Calculated properties

According to SevenNet-0 (machine-learned potential), BiRuY (space group F-43m) has a shear modulus (Hill average) of 25.84 GPa, a Young's modulus (Hill average) of 70.33 GPa, an elastic constant C11 of 128.0 GPa, an elastic constant C12 of 62.15 GPa, an elastic constant C44 of 21.96 GPa and a Poisson's ratio (Hill average) of 0.361.
At the PET-OMat-S (machine-learned potential) level, Y2Pd8GaAl (space group Cmmm) shows a shear modulus (Hill average) of 44.82 GPa and a Young's modulus (Hill average) of 120.3 GPa.
At the SevenNet-0 (machine-learned potential) level, EuAg3Hg2 (space group Cmmm) shows a shear modulus (Hill average) of 14.73 GPa, a Young's modulus (Hill average) of 40.80 GPa, a Poisson's ratio (Hill average) of 0.385, a longitudinal speed of sound in a polycrystal of 2.786 km/s, a transverse speed of sound in a polycrystal of 1.205 km/s and an elastic Debye temperature of 140.7 K.
At the SevenNet-l3i5 (machine-learned potential) level, Ti3Sc4O12 (space group R-3) shows a shear modulus (Hill average) of 88.88 GPa, a Young's modulus (Hill average) of 228.5 GPa, an elastic constant C11 of 339.7 GPa, an elastic constant C12 of 162.5 GPa, an elastic constant C13 of 120.3 GPa and an elastic constant C33 of 195.1 GPa.